DFT results

Formula	System	Functional	Remark	Result
amorphous Al2O3 film surface with an areal OH density of 7.2/nm²	reaction O-H* + MoCl5 → O-MoCl4* + HCl at a full inhibitor layer of CF3COOH (bound by CF3COOH + OH* → C2O2F3* + H2O; 3.6 per nm²), in-plane cell area 1.11 nm², pressure of the gas 10 Pa	transition-state theory on HSE06-D3(BJ)//r2SCAN+rVV10	not checked against measurements; one patch of a glass that a learned potential made; the slab has a lower form; with estimated vibrations	lg(r_net / s⁻¹) per site, competing pathways excluded, T = 250 °C -16.2; lg(r_net / s⁻¹) per site, competing pathways excluded, T = 400 °C -13.1; lg(r_net / s⁻¹) per site, competing pathways excluded, T = 550 °C -11.1
Cl-loss channel forming SiF2I⁻ in DEA to gaseous SiF2ClI	-	PBE0-D3(BJ)//ωB97X-D3(BJ)	not checked against measurements	reaction threshold energy from thermochemistry at 0 K 1.90 eV